Calculated properties

Task: estimate the DFT (r2SCAN) result for NiZr₂ (Pnma).
Answer: perceptual lightness L* 76, CIE a* 3, colour coordinate b* -2 and CIELAB chroma 4

Task: estimate the DFT (r2SCAN) result for β-molybdenum diboride.
Answer: perceptual lightness L* 74, CIE a* 0.00, colour coordinate b* 4 and CIELAB chroma 4

Task: estimate the DFT (r2SCAN) result for Nb₃Ta₄W (Pmna).
Answer: perceptual lightness L* 75, CIE a* 1, colour coordinate b* -2 and CIELAB chroma 2

Task: estimate the DFT (r2SCAN) result for Hf2S (P63/mmc).
Answer: perceptual lightness L* 76, CIE a* 1, colour coordinate b* 3 and CIELAB chroma 3

Task: estimate the r2SCAN+rVV10 result for As₂BaBi (C2/m).
Answer: perceptual lightness L* 73, CIE a* -1, colour coordinate b* 2 and CIELAB chroma 2

Task: estimate the DFT (r2SCAN) result for Ir₃MgSc₄ (R3̄m).
Answer: perceptual lightness L* 77, CIE a* 2, colour coordinate b* 18 and CIELAB chroma 18

Q: What does DFT (r2SCAN) give for Ba₂Ge₄Pd₃Zn (P4̄m2)?
A: The perceptual lightness L* is 80, the CIE a* is -3, the colour coordinate b* is 14 and the CIELAB chroma is 15.

Task: estimate the DFT (r2SCAN) result for GdGe₂Ru₂ (I4/mmm).
Answer: perceptual lightness L* 73, CIE a* 1, colour coordinate b* 5 and CIELAB chroma 5

Task: estimate the DFT (r2SCAN) result for Al₆CrLi (P4/mmm).
Answer: perceptual lightness L* 86, CIE a* -1, colour coordinate b* 1 and CIELAB chroma 1

Q: What does DFT (r2SCAN) give for Y2CuGe (Amm2)?
A: The perceptual lightness L* is 74, the CIE a* is -2, the colour coordinate b* is 10 and the CIELAB chroma is 10.

Q: What does DFT (r2SCAN) give for CrTiW₄ (C2/m)?
A: The perceptual lightness L* is 80, the CIE a* is 0.00, the colour coordinate b* is 1 and the CIELAB chroma is 1.

Task: estimate the DFT (r2SCAN) result for AlPt₂Zr (P6₃/mmc).
Answer: perceptual lightness L* 69, CIE a* 0.00, colour coordinate b* -11 and CIELAB chroma 11